MoSi2 (space group I4/mmm)
functional: RPBE on rescaled r2SCAN geometries
remark: not checked against measurements
ballistic conductance per cross-sectional area of the bulk crystal for [1-1-1] transport at 300 K: 0.145 ×10¹⁵ S/m²

Hf5Si4 (space group P4_12_12)
functional: optB88-vdW//rev-vdW-DF2
heat of formation at 298 K from harmonic phonons: -0.727 eV atom⁻¹